{"formula": "MoOF adsorbed on Mo(110)", "xc": "detailed balance with unit sticking on optB88-vdW//rev-vdW-DF2", "remark": "the same calculation in rev-vdW-DF2 missed its lab check on binding energies", "log10 of the desorption rate constant in s⁻¹ (200 °C)": -39.9, "log10 of the desorption rate constant in s⁻¹ (300 °C)": -29.8, "log10 of the desorption rate constant in s⁻¹ (400 °C)": -22.7}